Calculated properties

| Compound | Space group | Case | experimental value | Theory | Remark | Result |
|---|---|---|---|---|---|---|
| rhombohedral lanthanum ruthenium iron oxide LaRu<sub>2</sub>FeO<sub>6</sub> | R3 | - | - | DFT-r2SCAN | - | density of states within about 0.2 eV of the Fermi energy 0.406 states/eV per atom; spin polarization near the Fermi level -99.49 %; maximum site-projected spin moment 3.919 Bohr magnetons |
| cubic intermetallic NbRuCoAl | F-43m | - | - | DFT (LDA) | - | net magnetization 0.2 Bohr magnetons per atom |
| rhombohedral ordered HgSe<sub>0.8</sub>Te<sub>0.2</sub> | R3m | +3% biaxial strain in the (0001) plane | - | Stillinger-Weber (force field) | - | atomic volume 30 A^3/atom |
| monoclinic CdZrSi<sub>2</sub>O<sub>7</sub> | C2 | -4.5% uniaxial strain along [100] | - | DFT-r2SCAN | doubtful | hole effective mass m<sub>h</sub>* harmonically averaged over directions 2.013 m_0 |
| monoclinic ordered Zn<sub>0.375</sub>Hg<sub>0.625</sub>Se<sub>0.5</sub>Te<sub>0.5</sub> | Cm | P1 order with 50% unlike pairs | - | HSEsol | doubtful: it includes the strain energy of another functional's geometry | total energy minus that of the Cm configuration in which 58% of pairs are unlike 3.717 meV atom⁻¹ |
| rhombohedral potassium scandium indium bromide KScIn<sub>2</sub>Br<sub>6</sub> | R3 | at 1.5 GPa | - | DFT-r2SCAN | doubtful | theoretical band gap 2.9 eV |
| orthorhombic uranium germanide UGe<sub>2</sub> | Cmmm | - | saturation moment per atom 0.48 μB (magnetic measurement) | SOGGA11 | - | net magnetization 0.5 Bohr magnetons per atom |
| monoclinic intermetallic Ta<sub>3</sub>Zr<sub>2</sub>Fe<sub>2</sub> | C2/m | +2.4% biaxial strain in the (001) plane, other dimensions held | - | DFT-r2SCAN | - | mean nearest-neighbour distance 2.517 angstrom; d<sub>min</sub>(Zr–first shell) 2.699 angstrom; maximum distance from Zr to its first-shell neighbors 2.699 angstrom |
| tetragonal intermetallic Pd<sub>3</sub>Ag<sub>2</sub> | P4/mmm | - | - | DFT (LDA) | - | density of states within about 0.2 eV of the Fermi energy 0.848 states/eV per atom |
| orthorhombic ordered Ta<sub>0.5</sub>Nb<sub>0.5</sub>RuCu<sub>2</sub> | Pmm2 | - | - | MACE-MPA-0 (machine-learned potential) | - | K<sub>0</sub> 190 GPa |
| cubic calcium zirconium palladium oxide Ca<sub>2</sub>ZrPdO<sub>6</sub> | Fm-3m | - | - | DFT-PBEsol | - | atomic volume 12 A^3/atom |
| trigonal gold silver fluoride AuAgF<sub>6</sub> | P312 | - | - | SevenNet-0 (machine-learned potential) | - | C44 9.56 GPa; polycrystalline Poisson's ratio ν (Hill average) 0.380; aggregate compressional wave velocity V<sub>P</sub> 2.563 km s⁻¹; transverse elastic wave velocity in the polycrystal 1.129 km s⁻¹; elastic Debye temperature θ<sub>D</sub> 153.7 K |
| hexagonal ordered SrAgP<sub>0.5</sub>Sb<sub>0.5</sub> | P-6m2 | +4.5% biaxial strain in the (10-10) plane, other dimensions held | - | DFT-PBEsol | - | mean nearest-neighbour distance 2.875 angstrom; d<sub>min</sub>(Sr–first shell) 3.311 angstrom; maximum distance from Sr to its first-shell neighbors 3.577 angstrom |
| tetragonal intermetallic Co<sub>5</sub>PtCu | I4mm | - | - | EAM (force field) | - | atomic volume 12 A^3/atom |
| CClN | I4mm | at 1.5 GPa | - | r²SCAN+D3(BJ) | - | C44 -3.50 GPa |
| Sn5C2Ge3 | R3m | - | - | DFT-PBEsol | - | atomic volume 23 A^3/atom |